Simulation summary

With r²SCAN, we obtain for Be at the coincidence interface of Cu(111) with N-terminated TiN(111) (most stable site, one solute atom per 0.66 nm², matched at 4:3 surface cells, rotated by 30°, TiN strained by -2.4% and -2.4%) (remark: an idealized interface, with no sites tried inside the TiN) a d_min(Be-N) at the Be solute of 1.69 Å, a d_min(Be-Cu) at the Be solute of 2.32 Å, a net Bader charge of the Be solute of 1.68 e and a beryllium solute atomic volume from Voronoi analysis of 9.4 Å3.